First-principles data

| compound | case | method | remark | result |
|---|---|---|---|---|
| neutral Kr atom interacting with a neutral Mo atom in vacuum | lowest electronic state found, unrestricted calculation | scalar-relativistic r2SCAN | - | net number of unpaired spins (2.2 Å apart) 6; net number of unpaired spins (2.4 Å apart) 6; net number of unpaired spins (2.6 Å apart) 6; net number of unpaired spins (2.8 Å apart) 6; net number of unpaired spins (3 Å apart) 6; net number of unpaired spins (3.25 Å apart) 6 |
| an isolated pair of neutral Ti and Se atoms | lowest electronic state found, spin-unrestricted | scalar-relativistic r2SCAN | - | net number of unpaired spins (1.2 Å apart) 4; net number of unpaired spins (1.3 Å apart) 4; net number of unpaired spins (1.4 Å apart) 2; net number of unpaired spins (1.5 Å apart) 2; net number of unpaired spins (1.6 Å apart) 2; net number of unpaired spins (1.8 Å apart) 2 |
| an isolated pair of neutral B and Ta atoms | lowest electronic state found, spin-unrestricted | scalar-relativistic Hartree-Fock | unlike r2SCAN's | net number of unpaired spins (0.25 Å apart) 2; net number of unpaired spins (0.3 Å apart) 2; net number of unpaired spins (0.35 Å apart) 2; net number of unpaired spins (0.7 Å apart) 2; net number of unpaired spins (0.8 Å apart) 2; net number of unpaired spins (1.8 Å apart) 6 |
| neutral Cs atom interacting with a neutral Hf atom in vacuum | lowest electronic state found, unrestricted calculation | scalar-relativistic r2SCAN | - | net number of unpaired spins (0.4 Å apart) 1; net number of unpaired spins (0.45 Å apart) 1; net number of unpaired spins (0.6 Å apart) 1; net number of unpaired spins (0.7 Å apart) 1; net number of unpaired spins (0.8 Å apart) 1; net number of unpaired spins (0.9 Å apart) 1 |
| neutral V atom interacting with a neutral Fe atom in vacuum | lowest electronic state found, unrestricted calculation | scalar-relativistic r2SCAN | spin-contaminated, so the true ground state's may differ | net number of unpaired spins (1.5 Å apart) 1; net number of unpaired spins (1.6 Å apart) 1 |
| neutral F atom interacting with a neutral Al atom in vacuum | lowest electronic state found, unrestricted calculation | scalar-relativistic PBE0 | unlike r2SCAN's | net number of unpaired spins (0.1 Å apart) 4 |
| neutral P atom interacting with a neutral Ag atom in vacuum | lowest electronic state found, unrestricted calculation | scalar-relativistic ωB97M-V | unlike r2SCAN's | net number of unpaired spins (0.8 Å apart) 0.00 |
| neutral Ru atom interacting with a neutral Bi atom in vacuum | lowest electronic state found, unrestricted calculation | scalar-relativistic CCSD(T) | less sure, as one determinant describes the pair poorly; unlike r2SCAN's | net number of unpaired spins (1.3 Å apart) 1 |